Calculated properties

Q: What does RPBE give for interstitial O at the Σ3 (111)[1-10] symmetric tilt grain boundary in CsCl-type RhAl (one solute atom per 0.61 nm²) (remark: not checked against measurements)?
A: The segregation energy from an interstitial site in bulk RhAl (negative if bound) (most stable site) is -1.01 eV.